Crystal	System	Method	Remark	IIR per cell (E ⊥ surface) [km/mol]
(101)-oriented alpha-cristobalite SiO2 with 4.9 Q3 Si-OH surface sites per nm²	band of the O-H stretch of hydrogen-bonded OH bonded to Hf and Si (one mode per cell) at the reacting site before the step O-HfI3* + H2O → O-HfI2(OH)* + HI (earlier: HfI4 binds at O-H and loses I as HI), 1.6 nm² cell	r2SCAN+rVV10	not checked against measurements	0.8